Calculated properties

- clean m-HfO2(001), F atom (bonded to Mo, and to Hf of the surface; one of 2 alike) of intact adsorbed MoF6, surface concentration Γ = 0.95 nm⁻²: r2SCAN ΔSCF on r2SCAN+rVV10 geometries (remark: not checked against measurements; the surface is metastable, as it has a lower form; partly dissociated, with a bond stretched by over 18%; at best metastable, as a reacted form is lower; a bond of the surface opens) F 1s BE shift (reference: F attached to Mo in MoF6 vapor) -2.21 eV, ΔBE_initial(F 1s) vs. F bonded to Mo in MoF6(g) -1.04 eV, final-state effect on the F 1s core-electron binding energy shift from F bonded to Mo in gaseous MoF6 -1.17 eV